First-principles data

interstitial H near the interface of SiO2 on the polar faces of GaN (2.4 Å into amorphous SiO2 from interface 2, N face (000-1) of GaN against SiO2, bonded to 1 O at charge +1 and to 1 Ga at charge -1) was studied in HISS (remark: one site in one model; its depth differs with its charge; the same calculation in HSE06 missed its lab check), where its transition level above valence band of GaN (+1/-1) equals 3.50 eV. an O vacancy near the interface of Al2O3 on GaN(0001) (2.9 Å into the amorphous Al2O3 from interface 2, the N face, (000-1), of GaN against Al2O3, at a site bonded to 3 Al) was studied in HISS (remark: one site in one model; includes a wider rearrangement of the stack; a lower structure may be missing; the same calculation in HSE06 missed its lab check), where its transition level above valence band of GaN (+2/0) equals 2.08 eV.